{"formula": "Ti5CuSb3", "sg": "P63/mcm", "case": "(0001) surface, ending in half a plane of Ti2Cu over Ti3Sb3", "xc": "r2SCAN meta-GGA", "out-of-plane displacement of outer titanium atoms (positive away from the slab centre) [Å]": -0.27, "out-of-plane displacement of outer copper atoms (positive away from the slab centre) [Å]": -0.27}
{"formula": "CuBSe2", "sg": "No. 33", "case": "Pm_Cu", "xc": "r²SCAN with HSE06 band edges", "number of unpaired electrons outside 4f shells in charge state +2": 0.00, "number of unpaired electrons outside 4f shells in charge state +1": 1, "number of unpaired electrons outside 4f shells in charge state 0": 0.00, "number of unpaired electrons outside 4f shells in charge state -1": 1, "number of unpaired electrons outside 4f shells in charge state -2": 0.00, "number of unpaired electrons outside 4f shells in charge state -3": 1}
{"formula": "YB3O6", "sg": "No. 72", "case": "O_i", "xc": "DD-RSH-CAM", "remark": "further charges may be stable", "trap level Et − Ev (-/0) [eV]": 3.21, "trap depth Ec − Et (-/0) [eV]": 5.93, "trap level Et − Ev (2-/-) [eV]": 3.62, "trap depth Ec − Et (2-/-) [eV]": 5.52}
{"formula": "Ni0.5Mg0.5TiO3", "sg": "R-3", "case": "random alloy", "xc": "HSE06 hybrid DFT", "calculated band gap [eV]": 4.48}